Calculated properties

Mo3Sc on amorphous ZrO2
functional: r2SCAN with HSE06 band edges
remark: a learned potential made the glass; doubtful
ΦBp: 4.21 eV

a-Al2O3 with a W3Sn overlayer
functional: r2SCAN with HSE06 band edges
remark: a learned potential made the glass; doubtful
ΦBp: 3.92 eV

a-Al2O3 with a BiTi overlayer
functional: r2SCAN with HSE06 band edges
remark: a learned potential made the glass; doubtful
ΦBp: 4.33 eV

Sc on amorphous HfSiO4
functional: r2SCAN with HSE06 band edges
remark: a learned potential made the glass; doubtful
ΦBp: 5.20 eV

Au3Ru on amorphous HfO2
functional: r2SCAN with HSE06 band edges
remark: a learned potential made the glass; doubtful
ΦBp: 3.08 eV

amorphous Ti0.5Zr0.5O1.45N0.36 on 4H-SiC
functional: r2SCAN with hybrid band edges
remark: a learned potential made the glass
valence band discontinuity (barrier for holes from 4H-SiC into Ti0.5Zr0.5O1.45N0.36): 1.10 eV

4H-SiC/a-Si0.7Hf0.3O1.71N0.19 interface
functional: r2SCAN with hybrid band edges
remark: a learned potential made the glass
valence band discontinuity (barrier for holes from 4H-SiC into Si0.7Hf0.3O1.71N0.19): 2.18 eV

a-ZrO2 with a Ti overlayer
functional: r2SCAN with HSE06 band edges
remark: a learned potential made the glass; doubtful
ΦBp: 4.17 eV

a-Al2O3 with a W3Mn overlayer
functional: r2SCAN with HSE06 band edges
remark: a learned potential made the glass; doubtful
ΦBp: 4.33 eV

a-HfO2 with a CaIr overlayer
functional: r2SCAN with HSE06 band edges
remark: a learned potential made the glass; doubtful
ΦBp: 4.51 eV

a-ZrO2 with a RuV overlayer
functional: r2SCAN with HSE06 band edges
remark: a learned potential made the glass; doubtful
ΦBp: 3.81 eV

4H-SiC/a-Nb0.7Si0.3O2.35 interface
functional: r2SCAN with hybrid band edges
remark: a learned potential made the glass
valence band discontinuity (barrier for holes from 4H-SiC into Nb0.7Si0.3O2.35): 2.58 eV